DFT results

r2SCAN+rVV10 predicts that aluminum-doped tetragonal ZrO2 (space group P42/nmc) with Al on 6.25% of its cation sites and compensating vacancies on 1.56% of its O sites (lattice-matched to the polar phase's (001) plane under -2% biaxial strain, own minimum-energy orientation, cation disorder from a single Zr30Al2O63 SQS) has a mean Born dynamical charge of Al of 3.26 e, a mean Born dynamical charge of Zr of 5.39 e and a mean Born dynamical charge of O of -2.67 e.

HSE06 gives an O vacancy next to 2 N incorporated in place of 2 O near the interface of an amorphous SiO2 film on amorphous InGaZnO4 in model 2 (in the amorphous InGaZnO4, 2.3 Å away from interface 1) (remark: one site in one model; its depth differs with its charge) an integrated spin density in charge state +4 of 0.00 μB.

r2SCAN+rVV10 with PBEsol's Born charges and ε∞ predicts that the Ruddlesden-Popper form of Ca3Ti2O7 ((001) film at 0% biaxial strain, space group Cmc21, the ideal Ruddlesden-Popper cell's axes a ≤ b, single domain at 0 K and fixed strain) (remark: this method missed its lab check; the cell is polar, so this may be a frozen ferroelectric's response) has a smallest principal static dielectric constant εs,min of 25.9, an intermediate principal value of the static permittivity tensor of 96.7 and a largest principal zero-frequency dielectric constant of 101.

RPBE//r2SCAN+rVV10 predicts that the reaction Al* + 3 F* + 2 HCl(g) → AlFCl2(g) + 2 HF(g) at the added Al atom (originally bonded to 5 F) on α-AlF3(01-12) with one added AlF3 unit (1.92 nm² cell) (remark: r2SCAN+rVV10 missed its lab check on which materials etch) has an energy change of the overall reaction per etched atom of 2.22 eV.

ωB97M-V//ωB97X-D3(BJ) predicts that gaseous Si(OH)(OEt)2 (name: diethoxo(hydroxo)silicon) has a Si 3p character of the excess-electron orbital in the relaxed anion of 40 %, a Si 3s character of the excess-electron orbital in the relaxed anion of 32 %, an O 2p character of the excess-electron orbital in the relaxed anion of 15 %, a H 1s character of the excess-electron orbital in the relaxed anion of 4 % and an excess-electron orbital RMS radius (optimised anion) of 1.8 angstrom.

r2SCAN+rVV10 gives SiH3(NMe2) adsorbed on α-quartz SiO2(0001) with 9.7 geminal silanols per nm² (coverage 0.70 per nm², intact) an E_def(surface) of 0.32 eV, a deformation energy of the adsorbate of 0.12 eV, an E_int between the deformed adsorbate and surface of -1.02 eV and a non-local van der Waals contribution to the adsorption energy of -0.26 eV.

HSE06 on r2SCAN geometries predicts that an In atom (bonded to 6 O; 3.45 Å from the defect) at interstitial H (charge -1; as H on metal; nearest metals Ga at 1.6 Å, Zn at 2.1 Å, Ga at 2.7 Å, Ga at 3.1 Å and Ga at 3.2 Å) in a-InGaZnO (In:Ga:Zn = 1:2:1) (remark: such values missed their lab check, which had only other elements; a learned potential made the glass; usually not the lowest form at this charge; includes a lasting rearrangement of the glass) has a QCC C_Q for In-115 of 258 MHz.

CCSD(T)//PBE0-D3(BJ) gives the gas-phase reaction TaCl4(NiPr2) → TaCl4(NHiPr) + propene (remark: not checked against measurements) a single-step barrier height in enthalpy at 298 K of 197.8 kJ/mol.

HSE06 gives interstitial Ru in rutile SnO2 [P42/mnm] (remark: a lower state may be missing; less sure for a partly filled d or f shell; the host's gap may be too narrow; this method missed its lab check) a (3+/4+) charge transition level above the VBM of 0.77 eV, a (3+/4+) charge transition level below the CBM of 2.10 eV, a (2+/3+) charge transition level above the VBM of 1.74 eV and a (2+/3+) charge transition level below the CBM of 1.13 eV.

r2SCAN with semicore states gives a Ga atom (bonded to 4 O at 1.83 to 1.92 Å) in amorphous gallium zinc oxide with an atomic Ga:Zn ratio of 2:1 (melt-quench model no. 2, without defects) (remark: such values missed their lab check; a learned potential made the glass) a NQCC C_Q for Ga-71 of 37.2 MHz.

transition-state theory on r2SCAN+rVV10 predicts that the reaction SiH3* → SiH2* + H* (decomposition of an adsorbed fragment; the group's H moves to a surface Si atom that is three or more bonds from its site, and its Si atom bonds to a surface Si atom that is bonded to its site) at the two atoms of one dimer (Si-SiH3 and Si-H) on otherwise clean Si(001)-2×1 with one C atom at the nearest like top-layer site not bonded to the site (lateral cell area of 2.36 nm²) (remark: this method missed its lab check on barriers; a bare dimer is flat rather than buckled in some state; a lower path may exist; a spin crossing wasn't calculated; a structure isn't fully relaxed; its electronic state is in doubt) has a log10 of the rate coefficient for crossing the barrier, in s⁻¹, at 400 °C of 5.7, a log10 of the rate coefficient for crossing the barrier, in s⁻¹, at 600 °C of 7.3, a log10 of the rate coefficient for crossing the barrier, in s⁻¹, at 800 °C of 8.2 and a log10 of the rate coefficient for crossing the barrier, in s⁻¹, at 1000 °C of 8.9.

rev-vdW-DF2 gives the reaction Ta(NH2)* → Ta* + NH2* on N-terminated ε-TaN(10-11) a dTS(Ta-N), breaking bond of 3.24 angstrom, a magnitude of the imaginary frequency at the transition state in the rigid-slab approximation of 146 1/cm, a net charge on the adsorbate at the saddle point (Bader partitioning) of 0.35 e and a ZPE correction to the forward barrier of -0.03 eV.

PBEsol predicts that a single Ru adatom on Ru(0001), with a full layer of H in fcc hollows (including any reaction with the surface) (remark: the same calculation in r2SCAN+rVV10 missed its lab check; it reacts with the surface, and a lower structure may well be missing) has an energy gain on adsorption of an isolated atom, E(slab) + E(free atom) − E(adatom/slab) of 4.84 eV.

ωB97M-V//ωB97X-D3(BJ) predicts that the electron-induced loss of a singly charged hydrogen cation from gas-phase CHF2 leaving neutral CF2 and 2 free electrons (remark: not checked against measurements) has a thermochemical onset at 0 K of 16.07 eV.

HSE06 on r2SCAN+rVV10 geometries gives a free-standing HfO2 slab (parent phase: monoclinic P21/c, orientation: (-101), cation layers: 8) (1 O_ads (peroxide)/35 Å² on each face) (remark: this method missed its lab check; the k-mesh can miss a band edge) an ionisation potential from the bulk valence band maximum averaged over the two faces of 9.18 eV.

r2SCAN ΔSCF predicts that a complex of a magnesium-on-aluminum substitution and a vacancy on the nitrogen sublattice in AlN (charge +2, atom: N with 3 Al at 1.83 to 1.88 Å and 1 Mg at 1.98 Å, 2.0 Å from the defect) (remark: such values missed their lab check) has a N 1s core-level binding energy shift from the defect-free crystal of 0.32 eV, an initial-state term of ΔEB(N 1s) (defective minus perfect crystal) of 0.44 eV and a final-state contribution to the N 1s core-level shift relative to the perfect crystal of -0.12 eV.